DFT results

formula  space group  case  theory  remark  result
beta-N4Si3  -  C–B defect pair (C_Si–B_Si), total spin moment of 2 μB in the +1 charge state and 1 μB in the 0 charge state, with a metastable structure in the +1 charge state  DD-r2SCAN  from an extrapolated curve; such barriers missed their lab check, and real ones can be far lower  classical barrier for hole capture at charge state 0 (configuration-coordinate diagram) 0.00 eV; Marcus-theory energy barrier to hole capture, initial charge 0 0.01 eV
2H-S2W  P6_3/mmc  C at the S position (C_S), spin state with total moment 0 μB for defect charge 0 and 1 μB for defect charge -1  HISS  from an extrapolated curve; such barriers missed their lab check, and real ones can be far lower  classical activation energy for electron capture at charge 0, from the CC diagram 0.75 eV
cubic TeZn  -  H interstitial (H_i), spin state with total moment 1 μB for defect charge 0 and 0 μB for defect charge -1  HSE06  one charge is never the lowest (negative U); one vibration describes it poorly; such barriers missed their lab check, and real ones can be far lower  classical activation energy for electron capture at charge 0, from the CC diagram 0.10 eV
diamond cubic Si  Fd-3m  Ni–In defect pair (Ni_i–In_Si), total spin moment of 1 μB in the 0 charge state and 0 μB in the -1 charge state, with a metastable structure in the -1 charge state  HISS  such barriers missed their lab check, and real ones can be far lower  classical activation energy for electron capture at charge 0, from the CC diagram 0.17 eV; Marcus activation energy for electron capture by the defect in charge state 0 0.16 eV; Marcus-theory energy barrier to hole capture, initial charge -1 1.95 eV
α-Al2O3  R-3c  C on Al's site next to a vacancy of O, net spin 0 μB at charge +1 and 1 μB at charge 0, in a metastable form at charge 0  HSE06  one charge is never the lowest (negative U); from an extrapolated curve; such barriers missed their lab check, and real ones can be far lower  classical activation energy for electron capture at charge +1, from the CC diagram 0.60 eV
β-Ga2O3  C2/m  P on O's site, on the O site with 4 Ga neighbours at a mean 2.01 Å, and after taking an electron on the O site with 3 Ga neighbours at a mean 1.87 Å, net spin 0 μB at charge +7 and 1 μB at charge +6  DD-r2SCAN  it has rearranged away from the named sites; the same atoms are lower as another defect; one charge is never the lowest (negative U); an unsure charge correction; one vibration describes it poorly; from an extrapolated curve; such barriers missed their lab check, and real ones can be far lower  classical activation energy for electron capture at charge +7, from the CC diagram 0.07 eV; Marcus activation energy for electron capture by the defect in charge state +7 0.02 eV
rutile O2Ti  P4_2/mnm  Mo at the Ti position (Mo_Ti), spin state with total moment 0 μB for defect charge +2 and 1 μB for defect charge +1  HSE06  depends on the cell's size; from an extrapolated curve; such barriers missed their lab check, and real ones can be far lower  classical activation energy for electron capture at charge +2, from the CC diagram 0.00 eV
monoclinic HfO2  P21/c  Ti on Hf's site next to interstitial N, net spin 0 μB at charge +1 and 1 μB at charge 0, in a metastable form at charge +1  HSE06  one charge is never the lowest (negative U); the host also self-traps holes; such barriers missed their lab check, and real ones can be far lower  classical barrier for hole capture at charge state 0 (configuration-coordinate diagram) 0.06 eV; Marcus-theory energy barrier to hole capture, initial charge 0 0.04 eV
zinc-blende CdTe  F-43m  Nb at the Cd position (Nb_Cd), spin state with total moment 1 μB for defect charge +2 and 2 μB for defect charge +1  HSE06  such barriers missed their lab check, and real ones can be far lower  classical activation energy for electron capture at charge +2, from the CC diagram 1.15 eV; Marcus activation energy for electron capture by the defect in charge state +2 1.21 eV; classical barrier for hole capture at charge state +1 (configuration-coordinate diagram) 0.02 eV; Marcus-theory energy barrier to hole capture, initial charge +1 0.02 eV
4H-SiC  P63mc  vanadium (V, which isn't a vacancy) on Si's site next to interstitial H, on the quasi-cubic site of Si, net spin 1 μB at charge +1 and 2 μB at charge 0  HSE06  such barriers missed their lab check, and real ones can be far lower  classical activation energy for electron capture at charge +1, from the CC diagram 2.26 eV; Marcus activation energy for electron capture by the defect in charge state +1 0.93 eV; classical barrier for hole capture at charge state 0 (configuration-coordinate diagram) 0.57 eV; Marcus-theory energy barrier to hole capture, initial charge 0 0.26 eV
monoclinic O2Zr  P2_1/c  N interstitial (N_i), spin state with total moment 1 μB for defect charge +2 and 0 μB for defect charge +1  DD-r2SCAN  the host also self-traps holes; such barriers missed their lab check, and real ones can be far lower  classical barrier for hole capture at charge state +1 (configuration-coordinate diagram) 0.12 eV; Marcus-theory energy barrier to hole capture, initial charge +1 0.04 eV
sphalerite (SZn)  -  Zn vacancy (V_Zn), spin state with total moment 0 μB for defect charge 0 and 1 μB for defect charge -1  r2SCAN  the spin is unsure; one charge is never the lowest (negative U); one vibration describes it poorly; less sure for a partly filled level; such barriers missed their lab check, and real ones can be far lower  classical activation energy for electron capture at charge 0, from the CC diagram 0.00 eV
hexagonal La2O3  -  C at the O position (C_O), total spin moment of 1 μB in the +1 charge state and 2 μB in the 0 charge state, with a metastable structure in the 0 charge state  HISS  one charge is never the lowest (negative U); from an extrapolated curve; such barriers missed their lab check, and real ones can be far lower  classical activation energy for electron capture at charge +1, from the CC diagram 0.02 eV; Marcus activation energy for electron capture by the defect in charge state +1 0.02 eV
zircon-type HfO4Si  -  Sb at the Hf position (Sb_Hf), spin state with total moment 0 μB for defect charge -3 and 1 μB for defect charge -4  r2SCAN  one charge is never the lowest (negative U); such barriers missed their lab check, and real ones can be far lower  classical activation energy for electron capture at charge -3, from the CC diagram 0.25 eV
bixbyite In2O3  Ia-3  Co on In's site, on the In site with 6 O neighbours at a mean 2.18 Å, net spin 3 μB at charge +1 and 4 μB at charge 0, in a metastable form at charge +1  HSE06  such barriers missed their lab check, and real ones can be far lower  classical activation energy for electron capture at charge +1, from the CC diagram 0.16 eV; Marcus activation energy for electron capture by the defect in charge state +1 0.37 eV
alpha-GaN  -  vacancy–O defect pair (V_Ga–O_N), spin state with total moment 2 μB for defect charge 0 and 1 μB for defect charge -1  DD-r2SCAN  the spin is unsure; the carrier changes its orbital on the way; from an extrapolated curve; such barriers missed their lab check, and real ones can be far lower  classical activation energy for electron capture at charge 0, from the CC diagram 0.75 eV